When ordered Sn<sub>0.25</sub>Si<sub>0.25</sub>Ge<sub>0.5</sub> [Pmm2, #25] is calculated with rSCAN (remark: doubtful: it includes the strain energy of another functional's geometry), the SnGe–SiGe mixing energy (Pmma endmembers as reference) is 46.47 meV atom⁻¹. We ran SevenNet-l3i5 (machine-learned potential) on ordered Sn<sub>0.125</sub>Si<sub>0.375</sub>Ge<sub>0.5</sub> [Fmm2, #42] and found that its SnGe–SiGe mixing energy (Pmma endmembers as reference) is 30.11 meV atom⁻¹.